DFT results

CdSc$_2$O$_4$ (cadmium scandium oxide) [Fd$\bar{3}$m] by r²SCAN+rVV10 → bulk modulus 160 GPa
Sc-Ir-Zn compound Sc$_3$IrZn$_2$ [P$\bar{3}$m1] by DFT-r2SCAN → bulk modulus 111 GPa
Y$_3$InS$_6$ (yttrium indium sulfide) [R3] by DFT-r2SCAN → bulk modulus 76 GPa
Cr-Re compound Cr$_6$Re$_7$ [R$\bar{3}$m] by DFT-r2SCAN → bulk modulus 346 GPa
magnesium cadmium tungsten oxide (Mg2CdWO6) [R3, rhombohedral] by DFT-r2SCAN → bulk modulus 141 GPa
Fe$_2$Ti$_2$O$_7$ (iron titanium oxide) [P$\bar{1}$] by r²SCAN+U → bulk modulus 200 GPa
skutterudite Co$_2$Ge$_3$S$_3$ [R$\bar{3}$] by DFT-r2SCAN → bulk modulus 119 GPa
kesterite Ag$_2$ZnSiS$_4$ by DFT-r2SCAN → bulk modulus 68 GPa
Mg-Pd compound Mg$_2$Pd [Fd$\bar{3}$m] by r²SCAN+rVV10 → bulk modulus 77 GPa
HgCd$_2$S$_3$ (mercury cadmium sulfide) [Cc] by DFT-r2SCAN → bulk modulus 60 GPa
Y-Pb compound YPb$_2$ [Cmcm] by DFT-r2SCAN → bulk modulus 56 GPa
ThOS [P4/nmm] by DFT-r2SCAN → bulk modulus 144 GPa; vs observed: bulk modulus = 201 GPa